First-principles data

Calculations on Pt8WNb3 in #71 with TM yield a density of states within about 0.4 eV of the Fermi level of 0.511 states/eV per atom.

Calculations on Ti2Cl3Br3 in #38 (-1.5% biaxial strain in the (010) plane) with HSE06+D3(BJ) yield a calculated smallest direct gap of 1.526 eV.

With SG4, we obtain for CH3N3O2Se in #2 (remark: doubtful) a mean electron effective mass of 3.54 electron masses.

With r²SCAN, we obtain for Fe2Y3B2N3 in #139 (spins ferromagnetic) a density of states within about 0.2 eV of the Fermi level of 0.285 states/eV per atom, a spin polarisation near the Fermi level of 0.13 % and a largest spin moment on one atom of 1.871 μB.